{"compound": "α-cristobalite SiO2(101) at a hydroxyl coverage of 4.9 nm⁻² (one OH per silanol Si)", "system": "reaction O-AlH2(NEtMe2)* + NH3 → O-AlH(NH2)(NEtMe2)* + H2 (co-reactant's ligand exchange; following O-H* + AlH3(NEtMe2) → O-AlH2(NEtMe2)* + H2; the grafted Al is bonded to one O of the surface), 1.63 nm² supercell", "method": "r2SCAN+rVV10", "saddle-point distance R(Al···N) of the bond formed in the reaction [Å]": 1.98, "saddle-point distance R(H···O) of the bond formed in the reaction [Å]": 1.86, "H···H distance at the TS (bond formation) [Å]": 0.84, "TS bond length of the scissile N-H bond [Å]": 1.04, "TS bond length of the scissile O-H bond [Å]": 1.52, "TS bond length of the scissile Al-H bond [Å]": 1.92}